Simulation summary

Within DFT (r2SCAN), TmFe4Ge2 (Pnnm) is found to have a resistivity times mean free path along worst axis of 22.6 ×10⁻¹⁶ Ω m² and a spin polarisation of current of 44 %.
Within DFT (r2SCAN), Sc<sub>3</sub>Co<sub>2</sub>Si<sub>7</sub> (Cmmm) is found to have a resistivity times mean free path along worst axis of 27.4 ×10⁻¹⁶ Ω m².
Sr<sub>2</sub>Ca<sub>3</sub>Sn<sub>4</sub> (P2<sub>1</sub>/c) was studied in DFT (r2SCAN), where its resistivity times mean free path along worst axis equals 79.9 ×10⁻¹⁶ Ω m².
LaCe<sub>3</sub>Pr<sub>2</sub>N<sub>6</sub> (C2/m) was studied in DFT (r2SCAN), where its resistivity times mean free path along worst axis equals 39.0 ×10⁻¹⁶ Ω m².
Sc<sub>2</sub>Rh<sub>5</sub>GeB<sub>2</sub> (P4/mbm) was studied in DFT (r2SCAN), where its resistivity times mean free path along worst axis equals 93.6 ×10⁻¹⁶ Ω m².
Y<sub>2</sub>NiIrSi<sub>4</sub> (Amm2) was studied in DFT (r2SCAN), where its resistivity times mean free path along worst axis equals 43.8 ×10⁻¹⁶ Ω m².
V<sub>6</sub>Mo<sub>5</sub>Pd (Immm) was studied in DFT (r2SCAN), where its resistivity times mean free path along worst axis equals 13.8 ×10⁻¹⁶ Ω m².
Within DFT (r2SCAN), Hf<sub>2</sub>V<sub>4</sub>Al<sub>3</sub>C<sub>3</sub> (C2/c) is found to have a resistivity times mean free path along worst axis of 34.1 ×10⁻¹⁶ Ω m².
La<sub>2</sub>YCBi (P4/mmm) was studied in r²SCAN+rVV10, where its resistivity times mean free path along worst axis equals 16.1 ×10⁻¹⁶ Ω m².
Within DFT (r2SCAN), YPdSn (P-62m) is found to have a resistivity times mean free path along worst axis of 37.2 ×10⁻¹⁶ Ω m².
Y2Pt5Ga (I4mm) was studied in DFT (r2SCAN), where its resistivity times mean free path along worst axis equals 25.4 ×10⁻¹⁶ Ω m².
Ti<sub>3</sub>NS<sub>3</sub> (P2<sub>1</sub>/m) was studied in DFT (r2SCAN), where its resistivity times mean free path along worst axis equals 161 ×10⁻¹⁶ Ω m².